DFT results

Pt substituting for Si in wadsleyite (Mg2SiO4) (Imma) (1 in 8) was studied in TM, where its net spin moment of the cell equals 2 μB and its largest spin moment on one atom equals 1.002 μB.
Within r2SCAN meta-GGA, substitutional Rh on the Si site in zinc orthosilicate (I-42d, no. 122) (1-in-6 replacement) is found to have a lattice constant c of 6.449 Å, a mean distance from the doped site to its 4 nearest neighbours of 1.911 Å and a change in volume per atom of 0.863 %.
Within MACE-MPA-0 (machine-learned potential), substitutional B on the C site in HfW2C2 (R-3m, no. 166) (1-in-14 replacement) is found to have a substitution energy of 0.22 eV.
Substitutional P on the S site (site 3 of 3) in MgCd3S3Se (Pm, no. 6) (1-in-12 replacement) was studied in r2SCAN meta-GGA, where its lattice constant a equals 6.808 Å, its lattice constant b equals 4.123 Å, its lattice constant c equals 7.279 Å, its mean distance from the doped site to its 4 nearest neighbours equals 2.507 Å and its change in volume per atom equals 0.116 %.